Simulation summary

crystal & symmetry & system & functional & remark & result \\
\hline
SmCu2Ga2 & I4/mmm & - & DFT (r2SCAN) & 4f moments left out & magnetic moment 0.00 μB/atom \\
Sm2Pt2O7 pyrochlore & - & - & DFT (r2SCAN) & 4f moments left out & magnetic moment 0.00 μB/atom \\
Ba2Nb2O7 & C2/m & - & DFT (r2SCAN) & - & modulus of rigidity (G) 15 GPa; modulus of elasticity 41 GPa \\
Sr3Au11 & Immm & - & DFT (r2SCAN) & - & ΔH_f -0.56 eV/atom \\
211 MAX phase Nb2AlC & - & (20-21)-oriented surface & DFT (r2SCAN) & - & E_surf 2.30 J m-2 \\
Pr3P2Se & P-3m1 & - & DFT (r2SCAN) & - & modulus of rigidity (G) 50 GPa; modulus of elasticity 124 GPa \\
GaZr3N2 & P6_3/mmc & (20-21)-oriented surface & DFT (r2SCAN) & - & E_surf 1.73 J m-2 \\
NaTl & P6_3/mmc & (0001)-oriented surface & r2SCAN+rVV10 & - & E_surf 0.22 J m-2 \\